DFT results

According to HSE06 on r2SCAN geometries, a Ga atom (neighbours O at 1.78, 1.84, 1.85 and 1.87 Å; nearest metal Zn at 2.70 Å; 2.51 Å from the defect) at interstitial H (charge 0; as H on metal; nearest metals Zn at 1.8 Å, Zn at 2.3 Å, Zn at 2.3 Å, Ga at 2.3 Å and Ga at 2.5 Å) in amorphous In-Ga-Zn oxide (In:Ga:Zn = 4:1:1) (remark: a learned potential made the glass; the structure isn't a minimum in HSE06; this form is never the stable one in HSE06) has a s-orbital spin population in the atom's PAW sphere of -0.002 electrons, a p-orbital spin population in the atom's PAW sphere of -0.004 electrons and a d-orbital spin population in the atom's PAW sphere of -0.001 electrons. At the rev-vdW-DF2 on r2SCAN+rVV10 geometries level, one Al atom on free-standing pristine monolayer 1T-ZrS2 (remark: the same calculation in r2SCAN+rVV10 missed its lab check; may not be converged) shows a depth of the deepest binding site below the free-atom energy (positive if bound) of 2.43 eV and a ΔETS for atom permeation, referenced to the gas-phase atom of 0.13 eV. At the transition-state theory on r2SCAN+rVV10 level, the reaction Si-O + NH3 → Si-NH2 + H-O of one molecule with one Si-O bond in low-k organosilicate glass (SiCOH) with a 1:3 CH3:Si ratio (Si30C10O55H30 supercell) (single site chosen for low product energy, bond length: 1.63 Å, attacked Si coordination: 3 O + 1 C, leaving O coordination: 2 Si, bond angle at that O: 151°) (remark: not checked against measurements; the glass is a bond-switching model; no tunnelling or back reaction) shows a log10 prefactor (s⁻¹, incl. ZPE term, 900 °C) of 11.9. According to r2SCAN+rVV10, a single Ru adatom on Mo(110) with Ir in a quarter of its top layer (remark: the added element's arrangement is assumed) has a nearest-neighbor Mo distance at the saddle point of the minimum-barrier hop of 2.25 Å, a perpendicular height at the transition state for the most favourable hop, referenced to the clean surface's highest atom of 1.75 Å, a q_Bader at the saddle point of the easiest hop of -0.42 e and an absolute value of the Hirshfeld-projected spin moment on the adatom, easiest-hop TS of 0.58 Bohr magnetons.